## LaRu2Si2 (#139), at the lattice parameters of URu2Si2
HSE06 results
computed E_g: 0.00 eV
observed: unstrained LaRu2Si2 (ThCr2Si2 type, I4/mmm): band gap = 0 eV (a metal, no gap)

## CrCsS7Sb2 (#5)
HSE06 results
computed E_g: 2.44 eV

## CaGaSSb (#160)
WC results
computed E_g: 0.59 eV

## SrO2 (Pnma)
HSE06 results
computed E_g: 4.37 eV

## Mg2SnSi2O8 (C2/m)
HSE06 results
computed E_g: 5.49 eV

## ordered Zn0.5Cd0.5Se2 (#14), shear strain of +6.75% between the [001] and [010] directions
LDA results
computed E_g: 0.48 eV

## VCdI4 (C2/m)
r²SCAN+D3(BJ) results
computed E_g: 1.28 eV

## Na2MnSnSe4 (I-4), +2.4% uniaxial strain along [001], other dimensions held
HSE06 results
computed E_g: 2.21 eV

## Mn2CoInN (P4/mmm), +1% biaxial strain in the (001) plane
HSE06 results
computed E_g: 0.00 eV

## GeIr7Si6 (#123)
BEEF-vdW results
computed E_g: 0.00 eV

## AgCsPRb (#11)
HSE06 results
computed E_g: 1.73 eV

## SrCu2Se4 (I41/a)
LAK results
computed E_g: 0.00 eV

## HfLa2O6Sr (#148)
HSE06 results
computed E_g: 5.50 eV

## HfMo3Se2Te6 (#156), +2.4% axial strain in the [0001] direction
r²SCAN+rVV10 results
computed E_g: 0.00 eV

## AuIn3Sr (#107)
HSE06 results
computed E_g: 0.00 eV

## Sc4CoCu2Ga (R-3m), +2.4% biaxial strain in the (10-10) plane, other dimensions held
HSE06 results
computed E_g: 0.00 eV

## C6H14N4O4Se2 (#2)
RS-DDH results
computed E_g: 4.74 eV

## AgAsLi2S3Se (#8)
mBEEF results
computed E_g: 1.49 eV

## S3Se2Sn3Te (#156), (0001)-plane biaxial strain: +1.6%
HSE06+D3(BJ) results
computed E_g: 0.00 eV

## CoFe6MnNi6Pt2 (#8)
HSE06 results
computed E_g: 0.00 eV

## MgHg2Hf3Ti3Ag3 (Cmm2)
HSE06 results
computed E_g: 0.00 eV

## Al3As2N (#44)
WC results
computed E_g: 0.00 eV

## Al2AsGaN2 (#156), +1.5% equibiaxial strain in (10-10), other strain components zero
r²SCAN results
computed E_g: 0.00 eV

## Be2Mg5S4Se3 (#160)
r²SCAN results
computed E_g: 3.34 eV